Computed values

Compound & Space group & Case & Method & Remark & Result \\
\hline
(110) SrAsH surface & P21/m, no. 11 & 15.8 Å thin film & DFT-LDA & - & electron affinity 3.15 eV \\
Cu4Mg2Ca & - & slab cut parallel to the (100) plane, ~13 Å thick, indexed on the ordered crystal's axes, outermost Cu replaced by Li & r2SCAN meta-GGA & - & work function 2.93 eV \\
Y8C3N & R-3m & - & BLYP & - & density of states within about 0.4 eV of the Fermi level 0.824 states/eV per atom \\
HfSnS2Te2 & P3m1 & - & HISS & - & density of states within about 0.4 eV of the Fermi level 0.162 states/eV per atom \\
GaNbO4 (gallium niobate) & Pnc2, no. 30 & (010) slab, 9.3 Å thin film & HSE06 hybrid DFT & - & ionization energy 9.90 eV \\
(110) PdBaS2 surface & Cmcm, no. 63 & 5.7 Å thin film & mTASK & - & electron affinity 1.94 eV \\
Al3Ga2Zn2 & P-1, no. 2 & neutral aluminum vacancy defect (next to 6 Al, 3 Ga and 3 Zn), 28 atoms per supercell & GGA-PBEsol & - & density of states within about 0.4 eV of the Fermi level 0.377 states/eV per atom \\
(010) TaTi5N6 surface & C2/m, no. 12 & 4.5 Å thin film & HSE06 hybrid DFT & doubtful: it includes the strain energy of another functional's geometry & surface energy 2.84 J/m² \\
(10-10) InPdBa surface & P-62m, no. 189 & 6.7 Å thin film & HSE06 hybrid DFT & - & work function 2.21 eV \\
Bi2SrLi4 & R-3m, no. 166 & - & GGA-PBEsol & - & bulk modulus 29 GPa \\
(101) Tl2SeI4 surface & I4/mmm, no. 139 & 11.7 Å thin film & GGA-PBEsol & - & calculated band gap 1.15 eV \\
GaFeMn2 & Fm-3m, no. 225 & - & r2SCAN meta-GGA & - & density of states within about 0.4 eV of the Fermi level 0.712 states/eV per atom; spin polarisation near the Fermi level -7.77 %; largest spin moment on one atom 3.283 μB \\
MgS2O7 (magnesium pyrosulfate) & P-1, no. 2 & - & GGA-PBEsol & - & calculated widest gap near the Fermi level 5.723 eV; calculated gap between filled and empty levels 5.723 eV \\
CoLa2Ba & P-3m1, no. 164 & - & HSE06 hybrid DFT & doubtful: it includes the strain energy of another functional's geometry & formation energy 0.11 eV per atom \\
PtMoHf2Si2 & Pmn21, no. 31 & - & r²SCAN+D3(BJ)-ATM & - & density of states within about 0.4 eV of the Fermi level 0.507 states/eV per atom \\
(11-20) BiLi2RbCl6 surface & R-3, no. 148 & 9.9 Å thin film & r2SCAN meta-GGA & doubtful: the cell's symmetry or starting geometry may have kept it from a lower structure & surface energy 0.20 J/m² \\